C2NbTa (P4/mmm) by DFT-PBEsol => average DOS within approximately ±0.2 eV of the Fermi level 0.329 states/eV per atom